Simulation summary

clean Ge(001)-(2×1), reaction H2O(g) → OH* + H* (dissociative adsorption) at the two atoms of one dimer (bare Ge and bare Ge), 2.56 nm² simulation cell by r2SCAN+rVV10 (remark: not checked against measurements) => pre-reaction adsorption energy, negative when bound -0.65 eV, reaction energy from separated reactants to product -1.27 eV